Calculated properties

When a P dopant on a Se site (P_Se) in LaCaSe2 (space group I4_1/amd, tetragonal) (1 in 16) is calculated with HSE06 (remark: doubtful: it includes the strain energy of another functional's geometry), the substitutional energy is 0.63 eV. We ran optB88-vdW on a Sn dopant on a Ga site (Sn_Ga) in GaCd2AgTe4 (space group I-42m, tetragonal) (1 in 4) (remark: doubtful: it includes the strain energy of another functional's geometry) and found that its substitutional energy is 0.86 eV. We ran SG4 on a Li dopant on a Cu site (Li_Cu) in Al2CuNi (space group Fm-3m, cubic) (1 in 8) and found that its substitutional energy is 0.12 eV. When a Zr dopant on a Ti site (Zr_Ti) (5-fold site) in Ti2Ge (space group P4/nmm, tetragonal) (1 in 16) is calculated with PBEsol, the substitutional energy is -0.31 eV. We ran LDA on a Ge dopant on a Si site (Ge_Si) in orthorhombic inverse perovskite Sr3SiO (1 in 8) (remark: doubtful: it includes the strain energy of another functional's geometry) and found that its substitutional energy is -0.56 eV. We ran r²SCAN on a Ga dopant on an Au site (Ga_Au) (site 1 of 4) in ZnAu9Mg2 (space group P4/mmm, tetragonal) (1 in 18) (remark: doubtful) and found that its substitutional energy is 0.08 eV. When a Mn dopant on a Ti site (Mn_Ti) in Ir3TiCa2 (space group P6_3/mmc, hexagonal) (1 in 6) is calculated with PET-OMat-S (machine-learned potential), the substitutional energy is 1.28 eV. When an Au dopant on a Sn site (Au_Sn) in Sn2Ru (space group I4/mcm, tetragonal) (1 in 16) is calculated with r²SCAN, the substitutional energy is 0.79 eV. When a Ru dopant on a Rh site (Ru_Rh) (site 1 of 3) in Rh4LaSr2Sb3 (space group C222, orthorhombic) (1 in 12) is calculated with MACE-MPA-0 (machine-learned potential), the substitutional energy is 0.79 eV. We ran PET-OMAD-S (machine-learned potential) on Bi substituting for P in MnP-type WP (space group Pnma) (1 in 16) and found that its substitutional energy is 4.18 eV. We ran r2SCAN+rVV10 on a Sb dopant on a Bi site (Sb_Bi) (site 2 of 2) in GeBi4Te7 (space group P-3m1, trigonal) (1 in 12) and found that its substitutional energy is 0.33 eV. When a Ge dopant on a Sb site (Ge_Sb) (next to 4 In and 2 Sb) in ordered In0.4Ga0.6Sb (space group F222, orthorhombic) (1 in 15) is calculated with PBEsol, the substitutional energy is 0.23 eV. When a vanadium dopant on an Al site in C11b AlCr2 (1 in 9) is calculated with rev-vdW-DF2 (remark: doubtful: it includes the strain energy of another functional's geometry), the substitutional energy is 0.15 eV. We ran r2SCAN+D3(BJ) on a Cr dopant on a W site (Cr_W) (site 1 of 2) in MoW2NbS8 (space group P1, triclinic) (1 in 6) and found that its substitutional energy is 0.92 eV. We ran PBEsol on a Co dopant on a Ru site (Co_Ru) in RuBa3NaO6 (space group R-3c, rhombohedral) (1 in 4) (remark: not the ground state) and found that its substitutional energy is 1.54 eV. When Ag substituting for Hg in TlHgAsS3 (space group Cmce) (1 in 4) is calculated with SevenNet-0 (machine-learned potential), the substitutional energy is 0.12 eV. When an As dopant on a Te site (As_Te) (site 5 of 5) in Ge2Sb4Se3Te5 (space group Cm, monoclinic) (1 in 15) is calculated with mBEEF (remark: doubtful: it includes the strain energy of another functional's geometry), the substitutional energy is 0.34 eV. When a Ni dopant on a Co site (Ni_Co) in Heusler AlCo2Ta (1 in 16) is calculated with HSE06, the substitutional energy is -0.26 eV. We ran SevenNet-l3i5 (machine-learned potential) on Mn substituting for Pd (site 3 of 4) in Pd20Te7 (space group R-3) (1 in 20) and found that its substitutional energy is 0.24 eV. When As substituting for Se in Cd2HgS2Se (space group Imm2) (1 in 5) is calculated with PBEsol, the substitutional energy is 1.74 eV. When W substituting for Hf (site 1 of 4) in TiHf4NbC6 (space group P3m1) (1 in 16) is calculated with r2SCAN+SOC (remark: doubtful), the substitutional energy is 2.01 eV. When a Ca dopant on a Ba site (Ca_Ba) in NiBaO3 (space group P6_3mc, hexagonal) (1 in 6) is calculated with PBEsol, the substitutional energy is 0.64 eV. When Cu substituting for Ag in SrAg2GaGe (space group I4mm) (1 in 10) is calculated with r2SCAN+SOC (remark: doubtful: it includes the strain energy of another functional's geometry), the substitutional energy is 0.06 eV. When a Si dopant on a Ga site (Si_Ga) (site 2 of 3) in Ga4Pd3PtBa2 (space group C222, orthorhombic) (1 in 12) is calculated with PBEsol, the substitutional energy is 0.02 eV.